Formula	Symmetry	Theory	Real part of the dielectric function at 633 nm	Im(ε) at 633 nm
Ba4Pt2Ga3	C2/m	r2SCAN	-4.0	12
Ge2LaNbRu	I-4m2	r2SCAN	4.2	20
Ag2LaSb4Y	P4mm	r2SCAN+rVV10	6.4	14
low-temperature Al11Mn4	-	r2SCAN	10	25
Mg3ZrAg4	P4/mmm	r2SCAN	-5.6	11
Ca4Cu3Sb8	P-4m2	r2SCAN+rVV10	-7.0	6.5
La6AgSe5	C2/m	r2SCAN+rVV10	-2.5	3.3
GeIr3La2	R-3m	r2SCAN	1.3	21